Simulation summary

With r2SCAN meta-GGA, we obtain for Cd substituting for Zn (site 1 of 4) in MgZnSe2 [Cm] (1 in 8) a substitution energy E_sub of 0.19 eV.